LiCo5Al6 (Cmmm) was studied in r²SCAN, where its formation enthalpy equals -0.4 eV atom⁻¹.
CaInVCl6 (P312) was studied in r2SCAN+U+rVV10, where its VB effective density of states at 300 K equals 4.6e+19 cm^-3, its spacing between the uppermost valence band and the next one of like spin equals 0.72 eV and its energy distance to the opposite-spin VBM equals 0.00 eV.